First-principles data

Zr₄Cd₂N (zirconium cadmium nitride) in Fd3̄m, no. 227, (311) face by r2SCAN+rVV10 → surface energy 1.78 J/m²
ZrZnGe₂ (zirconium zinc germanide) in P4/nmm, no. 129, (110) face by DFT-r2SCAN → surface energy 1.24 J/m²
SrBiO₃ (strontium bismuth oxide) in P2₁/c, no. 14, (113̄) face by DFT-r2SCAN → surface energy 0.71 J/m²
intermetallic Ir₇In (211) in Fm3̄m, no. 225 by DFT-r2SCAN → surface energy 2.41 J/m²
K₃NaSe₂ (potassium sodium selenide) in P2₁/m, no. 11, (101̄) face by r2SCAN+rVV10 → surface energy 0.39 J/m²
MgV5O10 in P1, (10-1) surface by r2SCAN+U+rVV10 (remark: may be polar) → surface energy 1.10 J/m²
BaSr₄Ca₁₁O₁₆ (barium strontium calcium oxide) in I4/mmm, no. 139, (301) face by DFT-r2SCAN → surface energy 0.86 J/m²
Ag₃BiTe₄ (silver bismuth telluride) in R3m, no. 160, (011̄2) face by r2SCAN+rVV10 (remark: perhaps lowered by a distortion) → surface energy 0.33 J/m²